DFT-r2SCAN run on Cr segregant at the Al-terminated Mo(110)/α-Al₂O₃(0001) coincidence interface, lowest-energy site, one solute atom per 0.77 nm², 11:4 surface unit cell match, twist angle 7.1°, Al₂O₃ strain 2.4% and -3.9% (remark: an idealized interface, with no sites tried inside the Al2O3) finished: distance from the Cr solute to the nearest O atom = 1.98 Å, distance from the Cr solute to the nearest Mo atom = 2.60 Å, distance from the Cr solute to the nearest Al atom = 2.71 Å, Cr solute charge from Bader analysis = 0.93 e, μ_Hirshfeld(Cr solute) = 2.90 μB, Voronoi cell volume of the Cr solute = 13.3 Å^3